First-principles data

r2SCAN gives silicon substituting for aluminum at the Σ7 (321)[-111] symmetric tilt grain boundary in CsCl-type NiAl (substituting for Al 0.6 Å from the boundary plane, one solute atom per 0.92 nm²) (remark: not checked against measurements) a bulk-to-segregation-site energy difference for the solute, substitutional in bulk NiAl as reference (negative = exothermic segregation) of -0.30 eV.
r2SCAN predicts that Mn_Al at the NiAl(110)/α-quartz SiO2(0001) coincidence interface with O-terminated SiO2 (one solute atom per 1.74 nm², matched at 15:8 surface cells, rotated by 30°, SiO2 strained by 2.9% and 0.8%) (remark: not checked against measurements; an idealized interface, with no sites tried inside the SiO2; the partner has distorted) has an energy of the solute at its most stable segregation site minus that on a substitutional site in bulk NiAl of -0.48 eV.